Calculated properties

compound; symmetry; system; functional; heat of formation [eV atom⁻¹]; lab value
BaOs2P2; I4/mmm; -; r²SCAN+rVV10; -0.79; -
VReB; Ima2; -; r²SCAN; -0.58; -
Mg3WN4; Pmn2_1; -; PBEsol; -0.94; -
Cs2Pd; Pnma; treated as non-magnetic; r²SCAN+rVV10; 0.04; -
Ca4Mg4Co3H19; R3m; -; r²SCAN; -0.47; -
LiHg2TiF6; P-1; -; r²SCAN+U; -2.73; -
BaCrHO2; Cmcm; -; PBE; -1.80; -
LiClO4; I4_1/amd; -; rev-vdW-DF2; -0.58; LiClO4 (Pnma): formation enthalpy -375.3 kJ/mol (298 K)
Zr5Sn3Sb; P6_3/mcm; -; r²SCAN; -0.69; -
CuW3Se6; Cmc21; -; r²SCAN; -0.36; -
AsTeS; P2_1/c; -; r²SCAN+D4; -0.02; -
SrTiF6; R-3m; -; r²SCAN+U; -3.90; -
spinel Co2GeO4; -; -; HSE06; -1.63; -
Ba2CaIrO6; Fm-3m; -; r²SCAN; -2.39; -
LuMn6Ga2Sn4; P6/mmm; -; r²SCAN; -0.22; -
beta-PbF2; -; -; r²SCAN; -2.56; formation enthalpy -676.13 kJ/mol (beta)
LiBeF3; Pnma; -; r²SCAN0; -3.27; LiBeF3 (phase not stated): formation enthalpy -394.5 kcal/mol (298 K)
MgMnIr2; Fm-3m; -; r²SCAN; -0.39; -
PuO3; Pm-3m; -; r²SCAN; -2.46; -
LiPd2Cu; P4/mmm; -; r²SCAN; -0.30; -
Ba2La2Cu4O9; P4mm; -; r²SCAN; -2.12; -
TlF; I41/amd; -; r²SCAN; -1.86; TlF (Pbcm): formation enthalpy -325 kJ/mol (298 K)
Th2Ti2Sn2O3; I4/mmm; -; r²SCAN; -2.25; -
K2HgSe2; Ibam; no spin; r²SCAN+rVV10; -0.98; -